Simulation summary

vdW-DF2 gives AuCuZn₄ (P4/mmm) (lattice parameters set to Pd₄AuCu values) a D(E) averaged from about 0.2 eV below to about 0.2 eV above EF of 0.238 states/eV per atom.